First-principles data

When an extra K atom in amorphous W2C (relaxed from the largest voids, mean over sites) is calculated with r2SCAN (remark: a learned potential made the glass), the Bader charge of K at its equilibrium site is 0.55 e, the V_Bader(K) at the energy minimum is 13.2 Å^3, the atomic magnetic moment of K at a local energy minimum is 0 μB and the minimum interatomic distance to K at its resting site is 2.46 Å.

When K_Al in niobium trialuminide (NbAl3) (I4/mmm) (most stable of the symmetry-inequivalent sites) is calculated with r2SCAN, the partial charge on potassium from Bader analysis is 0.42 e, the magnetic moment on the K atom is 0 μB, the relaxation volume is 15.9 Å^3, the shortest potassium-niobium distance is 2.87 Å and the shortest potassium-aluminum distance is 2.95 Å.

When vacancy-assisted potassium migration in nickel monosilicide (NiSi) (Pnma) (replacing silicon, paired with a silicon vacancy, b the shortest and c the longest axis) is calculated with r2SCAN, the net Bader charge of the K atom in the transition state is 0.59 e, the transition-state potassium magnetic moment is 0 μB, the saddle-point relaxation volume is 10.4 Å^3, the closest K-Ni contact in the saddle-point configuration is 2.55 Å and the closest K-Si contact in the saddle-point configuration is 2.82 Å.